Simulation summary

Crystal & Symmetry & System & Theory & Result \\
\hline
CaLa$_{5}$Au$_{6}$ & C2/m & neutral gold vacancy defect ($\mathrm{Vac_{Au}}$) (next to 6 Au, 2 Ca and 6 La), 24-atom supercell & r2SCAN & density of states within about 0.4 eV of the Fermi level 0.828 states/eV per atom \\
CaNiGa2 & Cmcm & (001) surface, 17.2 Å film & LDA & density of states within about 0.2 eV of the Fermi level 0.512 states/eV per atom \\